Calculated properties

crystal & system & theory & remark & result \\
\hline
bare Cu(111) surface & ordered monolayer of the alcohol C4H10O (R-OH → RO* + ½ H2, R = butyl), coverage 3.64 molecules nm⁻², 1 per surface cell & r2SCAN+rVV10 on rev-vdW-DF2 geometries & not checked against measurements & reaction energy per molecule (from the uncoated surface and the gas, negative if favourable) -0.72 eV; work function of the uncoated surface 4.95 eV \\
non-crystalline Ga-Zn oxide of metal composition Ga:Zn = 5:1 & O atom (neighbours Ga at 1.81 Å (which has 4 O), Ga at 1.84 Å (4 O), Ga at 2.12 Å (5 O); H at 2.09 Å; 2.09 Å from the defect) at interstitial H (charge 0; as H on metal; nearest metals Ga at 2.0 Å, Ga at 2.1 Å, Ga at 2.3 Å, Ga at 2.5 Å and Ga at 3.0 Å) & r²SCAN & a learned potential made the glass; this form is never the stable one in HSE06 & net s spin on the atom (in its PAW sphere) 0.006 electrons; net p spin on the atom (in its PAW sphere) 0.128 electrons \\
gaseous Co(CO)(NO)(PF3)⁻ & doublet, anion of: carbonyl(nitrosyl)(trifluorophosphine)cobalt & ωB97X-D3(BJ) & - & Hirshfeld charge on the Co atom -0.18 e; Hirshfeld charge on the carbonyl ligand -0.24 e; Hirshfeld charge on the nitrosyl ligand -0.35 e; Hirshfeld charge on the trifluorophosphine ligand -0.23 e; Hirshfeld spin population on the Co atom -0.67; Hirshfeld spin population on the carbonyl ligand 0.23 \\
reaction Ir(hfac)(CO)2* → Ir(hfac)(CO)* + CO* on Ir(211) & hfac: hexafluoroacetylacetonate & optB88-vdW//rev-vdW-DF2 & the same calculation in rev-vdW-DF2 missed its lab check & activation barrier from the adsorbed reactant 0.01 eV; energy of the transition state relative to the gas-phase reactant -4.11 eV \\
CuAu-I Ga$_{0.5}$Al$_{0.5}$As & phosphorus incorporated on the gallium sublattice, chemically ordered alloy & HSE & - & transition level above valence band (+2/+1) 0.78 eV; transition level below conduction band (+2/+1) 1.07 eV; transition level above valence band (+1/0) 1.07 eV; transition level below conduction band (+1/0) 0.78 eV; transition level above valence band (0/-1) 1.72 eV; transition level below conduction band (0/-1) 0.13 eV \\
single gas-phase pair of neutral Br and Mo atoms & μ < 0 if Mo is δ−, lowest-energy electronic solution found & scalar-relativistic r2SCAN & - & dipole moment (1.3 Å apart) -0.76 D; dipole moment (1.4 Å apart) -0.27 D; dipole moment (1.5 Å apart) 0.48 D; dipole moment (1.6 Å apart) 0.73 D; dipole moment (1.8 Å apart) 1.30 D; dipole moment (2 Å apart) 2.05 D \\
MoO$_{2}$Cl$_{2}$ adsorbed on the bare (111) facet of Ni & associative (non-dissociative) adsorption at 1.20 nm⁻² & r2SCAN+rVV10 & at best metastable, as a reacted form is lower in r2SCAN+rVV10 & deformation energy of the surface 0.28 eV; deformation energy of the adsorbate 3.73 eV; interaction energy of the deformed adsorbate and surface -6.45 eV; nonlocal dispersion term of the adsorption energy -0.66 eV; zero-point energy change on adsorption -0.01 eV; highest harmonic wavenumber of the adsorbate 993 cm-1 \\
tantalum-doped 2H-MoS$_{2}$ (P63/mmc) at a doping concentration of 2.3×10²¹ cm⁻³ (12.5% of Mo sites) & periodically doped layered bulk, dopants neutral, r2SCAN+rVV10 cell kept as before doping & r2SCAN on r2SCAN+rVV10 geometries & not checked against measurements & change from spin-orbit coupling in the Fermi level's depth in the band (undoped host with as many holes in rigid bands) -0.013 eV \\
gaseous SiCl2(NMe2)2⁻ & doublet, anion of: dichlorobis(dimethylamino)silane & ωB97X-D3(BJ) & the ion is at best metastable & Hirshfeld charge on the Si atom 0.25 e; Hirshfeld charge on each Cl atom -0.36 e; Hirshfeld charge on each dimethylamido ligand -0.27 e; Hirshfeld spin population on the Si atom 0.55; Hirshfeld spin population on each Cl atom 0.17; Hirshfeld spin population on each dimethylamido ligand 0.06 \\
B out-diffusion at the Ni/Si-terminated NiSi(111) surface & axes b < a < c, 1.3 B atoms/nm², from its most stable site 2.15 to 4.3 Å deep to that up to 2.15 Å deep & rev-vdW-DF2 + harmonic transition-state theory & not checked against measurements; rough, as the saddle is mainly a motion of other atoms; the saddle leads to a state with a displaced host atom & log10 of the rate constant in s⁻¹ (200 °C) 9.2; log10 of the rate constant in s⁻¹ (300 °C) 9.9; log10 of the rate constant in s⁻¹ (400 °C) 10.4 \\
clean Si(001)-2×1 with its top two layers of Ge & reaction GeH4(g) → GeH3* + H* (dissociative adsorption) at the two atoms of one dimer (bare Ge and bare Ge), 2.36 nm² slab cell & r2SCAN+rVV10 & - & length of the new Ge-Ge bond in the product 2.41 Å; length of the new H-Ge bond in the product 1.54 Å \\
an isolated pair of neutral B and Mg atoms & lowest electronic state found, head-on collision, by centre-of-mass energy & scalar-relativistic Hartree-Fock & not checked against measurements & distance of closest approach (at 1000 eV) 0.2477 Å; distance of closest approach (at 3000 eV) 0.133 Å \\